compound, space group, case, theory, result
CaIr4Si3, #123, -, DFT-r2SCAN, crystallographic density D_x 11.69 g/cm^3; decomposition energy (negative if stable) 37 meV atom⁻¹; cohesive energy 6.41 eV/atom; DOS at the Fermi level 0.33 per eV per atom
CuIrLa (013), #74, -, DFT-r2SCAN, E_surf 1.1 J m⁻²
hafnium lead carbide MAX phase, -, -, "Eliashberg theory (on r²SCAN's linear response, with PBEsol's spin-orbit correction)", "λ_ep⟨(ħω)²⟩ in r²SCAN, including any correction for spin–orbit coupling 317 meV²; α²F-weighted log-average phonon energy from r2SCAN, including any correction for SOC 15.2 meV"
fcc gold, -, -, DFT-r2SCAN, net spin moment 0.0 μB per atom
calcium zirconium borate, #148, -, DFT-r2SCAN, shear modulus μ 59 GPa; Young's modulus 152 GPa
Ti4NbIn3, P4/mmm, -, DFT-r2SCAN, E_f -0.2 eV/atom
HfSc3Si8, #25, -, DFT-r2SCAN, B_0 102 GPa
Sr3V2O8, R-3, no spin, r²SCAN+rVV10, E_f -3.2 eV/atom